BEEF-vdW on rev-vdW-DF2 geometries predicts that an ordered monolayer of the amine C4H11N (R-NH2 → RNH2*, R = butyl) on bare α-Al2O3(0001) (3.41 molecules per nm², 2 per cell) (remark: this kind of calculation missed its lab check; such changes were mostly too negative) has a work function change upon coating (vacuum level shift, no band bending) of -2.28 eV.
r2SCAN+rVV10 on rev-vdW-DF2 geometries gives an ordered monolayer of the carboxylic acid C7H5F9O2 (R-COOH → RCOO* + ½ H2, R = 1H,1H,2H,2H-perfluorohexyl) on Cu(111) (clean surface) (3.64 molecules per nm², 2 per cell) (remark: this kind of calculation missed its lab check; such changes were mostly too negative) a WF shift vs. uncoated substrate of 1.02 eV.
r2SCAN+rVV10 on rev-vdW-DF2 geometries gives an ordered monolayer of the carboxylic acid C11H5F17O2 (R-COOH → RCOO* + ½ H2, R = 1H,1H,2H,2H-perfluorodecyl) on W(110) (clean surface) (3.54 molecules per nm², 1 per cell) (remark: this kind of calculation missed its lab check; such changes were mostly too negative; a carboxylate has bent over, and binds through its carbon too) a WF shift vs. uncoated substrate of 0.70 eV.
optB88-vdW on rev-vdW-DF2 geometries predicts that an ordered monolayer of the phosphonic acid C18H39O3P (R-PO(OH)2 → RPO3H* + ½ H2, R = octadecyl) on bare Mo(110) (4.77 molecules per nm², 1 per cell) (remark: this kind of calculation missed its lab check; such changes were mostly too negative; noisy by about 0.05 eV) has a WF shift vs. uncoated substrate of -2.71 eV.
BEEF-vdW on rev-vdW-DF2 geometries predicts that an ordered monolayer of the thiol C18H38S (R-SH → RS* + ½ H2, R = octadecyl) on Ag(111) (clean surface) (3.97 molecules per nm², 2 per cell) (remark: this kind of calculation missed its lab check; without the metal adatoms that real thiolates bind; such changes were mostly too negative) has a WF shift vs. uncoated substrate of -0.56 eV.
rev-vdW-DF2 gives an ordered monolayer of the amine C10H6F17N (R-NH2 → RNH2*, R = 1H,1H,2H,2H-perfluorodecyl) on bare (111) surface of Cu$_2$O (2.15 molecules per nm², 2 per cell) (remark: this kind of calculation missed its lab check; such changes were mostly too negative; a non-stoichiometric surface may be more stable; includes a rearrangement of the surface) a work function change upon coating (vacuum level shift, no band bending) of -1.23 eV.
rev-vdW-DF2 gives an ordered monolayer of the thiol C12H10S (R-SH → RS* + H*, R = biphenyl-4-yl, H* on a surface anion) on bare m-HfO$_2$($\bar{1}$11) surface (4.58 molecules per nm², 2 per cell) (remark: this kind of calculation missed its lab check; such changes were mostly too negative; protons moved, so the layer isn't quite the equation's product) a work function change upon coating (vacuum level shift, no band bending) of -1.16 eV.
rev-vdW-DF2 gives an ordered monolayer of the sulfonic acid C18H38O3S (R-SO3H → RSO3* + H*, R = octadecyl, H* on a surface anion) on clean anatase TiO$_2$(101) surface (3.45 molecules per nm², 2 per cell) (remark: this kind of calculation missed its lab check; such changes were mostly too negative) a work function change upon coating (vacuum level shift, no band bending) of -0.40 eV.
BEEF-vdW on rev-vdW-DF2 geometries gives an ordered monolayer of the thiol C6H6S (R-SH → RS* + ½ H2, R = phenyl) on Ru(0001) (clean surface) (3.17 molecules per nm², 1 per cell) (remark: this kind of calculation missed its lab check; such changes were mostly too negative) a WF shift vs. uncoated substrate of -1.54 eV.